{"formula": "MnBiNbO5", "sg": "P1", "case": "Pb_{Bi} defect, 1 in 4", "xc": "HSE", "calculated widest gap in the density of states around EF [eV]": 2.538, "calculated electronic gap between occupied and empty levels [eV]": 2.538, "net magnetic moment of the simulation cell (spin only) [μB]": 1, "largest single-site spin moment (m_max) [μB]": 4.375}
{"formula": "CoPt2Ni9", "sg": "P4/mmm", "xc": "r²SCAN", "electronic density of states near the Fermi level (within about 0.4 eV) [states/eV per atom]": 1.080, "DOS spin polarization near EF [%]": -72.03, "largest single-site spin moment (m_max) [μB]": 2.094}
{"formula": "A15 V3Ge", "case": "Re_{V} defect, 1 in 24", "xc": "r2SCAN-L", "electronic density of states near the Fermi level (within about 0.4 eV) [states/eV per atom]": 1.166}
{"formula": "Ti3Pd5", "sg": "P4/mmm", "case": "Sr_{Ti} defect (next to 10 Pd and 4 Ti), 1 in 12", "xc": "GGA-PBEsol", "electronic density of states near the Fermi level (within about 0.4 eV) [states/eV per atom]": 0.787}
{"formula": "Hf2ZnC", "sg": "Cmcm", "case": "(001) surface, 8.9 Å film", "xc": "r²SCAN", "avg. NN distance rNN [Å]": 2.323, "film thickness (nucleus to nucleus) [Å]": 6.892, "minimum interatomic distance [Å]": 2.206}
{"formula": "Cd2Hg2SSe3", "sg": "Amm2", "xc": "PBEsol+D3(BJ)", "calculated band gap [eV]": 0.00}
{"formula": "zircon-type gadolinium vanadate", "case": "Si_{O} defect, 1 in 24", "xc": "GGA-PBEsol", "calculated widest gap in the density of states around EF [eV]": 1.808, "calculated electronic gap between occupied and empty levels [eV]": 0.000}
{"formula": "SrCaZnPAs", "sg": "Cmc21", "case": "Cd_{Zn} defect, 1 in 6", "xc": "r²SCAN", "cell length a [Å]": 4.242, "cell length b [Å]": 16.67, "lattice parameter c [Å]": 6.890, "average distance from the impurity site to the 4 nearest atoms [Å]": 2.677, "volume change per atom [%]": 1.232}
{"formula": "Y6BiAs2S3", "sg": "P-1", "case": "V_{S}^0 defect (site 2 of 2), 36-atom cell", "xc": "r²SCAN", "average nearest-neighbor outward relaxation at the defect site [Å]": 0.047, "maximum displacement of a host atom from its unrelaxed position [Å]": 0.082}
{"formula": "silica", "sg": "Pnnm", "case": "N_{O} defect (site 1 of 3), 3.12% N", "measured": "undoped SiO2 (amorphous, fused silica): band gap = 8.9 eV", "xc": "DD-RSH-CAM", "remark": "doubtful", "calculated widest gap in the density of states around EF [eV]": 7.301}
{"formula": "Mg2ZnCdSSe3", "sg": "Cm", "xc": "GGA-PBEsol", "V/N [Å³/atom]": 24.8}
{"formula": "BaSn4Sb2", "sg": "R-3m", "xc": "optB86b-vdW", "remark": "doubtful", "electronic density of states near the Fermi level (within about 0.4 eV) [states/eV per atom]": 0.547}
{"formula": "Mg2RhAu(110) surface", "sg": "Fm-3m", "case": "4.5 Å film", "xc": "r2SCAN+SOC", "E_vac − EF [eV]": 3.86}
{"formula": "RaN2(010) surface", "sg": "C2/c", "case": "8.9 Å film", "xc": "r²SCAN", "E_vac − EF [eV]": 1.41}
{"formula": "Hf4GaGeC2(11-20) surface", "sg": "P-6m2", "case": "6.5 Å film", "xc": "HSE", "E_vac − EF [eV]": 3.29}
{"formula": "LaZn3Si(100) surface", "sg": "I4mm", "case": "4.2 Å film", "xc": "GGA-PBEsol", "E_surf [J m⁻²]": 1.33}
{"formula": "AgAlSeS", "sg": "I212121", "xc": "HSE", "V/N [Å³/atom]": 23.0}
{"formula": "FeCoPd4Ni5", "sg": "Cm", "xc": "HSE", "remark": "doubtful: the cells may be in different spin or electronic states, so their differences needn't come from the stated change", "magnetization M [μ_B/atom]": 1.05}
{"formula": "InGaZnO4", "sg": "R3m", "case": "Tl substituting for Zn, 1 in 4", "measured": "undoped InGaZnO4 (R-3m): band gap = 3.5 eV (single crystal)", "xc": "HSE", "calculated widest gap in the density of states around EF [eV]": 2.152, "calculated electronic gap between occupied and empty levels [eV]": 0.000}
{"formula": "MgSc2Pd4Sn(11-20) surface", "sg": "R-3m", "case": "6.8 Å film", "xc": "vdW-DF2", "calculated band gap [eV]": 0.00}
{"formula": "Mg6S5Se", "sg": "C2/m", "case": "P_{S} defect (site 2 of 3), 1 in 20", "xc": "r2SCAN+D3(BJ)-ATM", "net magnetic moment of the simulation cell (spin only) [μB]": 1, "largest single-site spin moment (m_max) [μB]": 0.456}
{"formula": "CoPt4Ni4(100) surface", "sg": "I4/mmm", "case": "15.8 Å film", "xc": "r2SCAN+rVV10", "remark": "doubtful: it includes the strain energy of another functional's geometry", "E_surf [J m⁻²]": 2.59}
{"formula": "MnPt2Cu5", "sg": "Pbam", "case": "V_{Mn}^0 defect, 32-atom cell", "xc": "r2SCAN+rVV10", "electronic density of states near the Fermi level (within about 0.4 eV) [states/eV per atom]": 0.342, "DOS spin polarization near EF [%]": 0.20, "net magnetic moment of the simulation cell (spin only) [μB]": 4.786, "largest single-site spin moment (m_max) [μB]": 4.102}
{"formula": "La5Pd2Ga", "sg": "Fmmm", "xc": "r2SCAN+SOC", "remark": "doubtful: the average over energy may be far from the value at the Fermi level itself, and can even change the other way", "electronic density of states near the Fermi level (within about 0.4 eV) [states/eV per atom]": 1.032}